Calculated properties

r²SCAN gives MnCN2 (No. 166) a maximum local moment m_max of 4.19 μ_B, a net magnetization of 0.00 T and an E(lowest non-FM order) − E(FM) of -65 meV per magnetic atom.
PBE-D4 predicts that Zn-based ZIF with Cl at ring position 2 and H at ring positions 4 and 5 has a bulk modulus K of 8.35 GPa, a refractive index n of 1.354 and an ε_s of 2.08.
GGA-PBE predicts that the BaAuSb (10-13) surface (No. 194) has a surface energy of 0.61 J m⁻².
r2SCAN+rVV10 gives K2PtPb (No. 63) an average volume per atom of 31.5 Å^3/atom.
r2SCAN+rVV10 predicts that Hf2Bi (No. 139) has a density of 13.67 g/cm^3, a ΔE vs. competing phases of 77 meV atom⁻¹, an E_coh per atom of 5.47 eV atom⁻¹ and a total DOS at the Fermi energy of 0.74 per eV per atom.
HSE06+D3 predicts that AsI3 (R-3) has a formation enthalpy of -0.18 eV atom⁻¹. As measured, it has a formation enthalpy of -0.151 eV/atom (D0_5, trigonal, 298 K).
r2SCAN+rVV10 predicts that NaBaSb (No. 129) has a formation enthalpy of -1.05 eV atom⁻¹.
r²SCAN gives LiBaPd (P4/nmm) a magnetic moment of 0.00 μB/atom.
The DFT code (rVV10) predicts that Mg-MOF-74 with Cd substituted at 3 of the six metal sites and F on the linker rings has a PH3 binding energy of 83.9 kJ/mol, a CO2 binding energy of 52.4 kJ/mol, a largest cavity diameter (LCD) of 11.8 angstrom and a pore limiting diameter of 10 angstrom.
r²SCAN predicts that SrCdZnF6 (No. 36) has a density of 5.18 g/cm^3, a ΔE vs. competing phases of 22 meV atom⁻¹ and an E_coh per atom of 4.15 eV atom⁻¹.
GGA-PBE gives the YThN2 (10-14) surface (No. 166) a surface energy of 1.02 J m⁻².
r2SCAN+rVV10 gives Ta2CS (No. 194) a density of 12.46 g/cm^3, a ΔE vs. competing phases of 109 meV atom⁻¹, an E_coh per atom of 7.71 eV atom⁻¹ and a total DOS at the Fermi energy of 0.37 per eV per atom.